Within r²SCAN+rVV10, TaTi2O6Br in Cmcm (remark: or more) is found to have an electron effective mass in the heaviest direction of 50 m_e and a largest principal effective mass of holes of 50 m_e.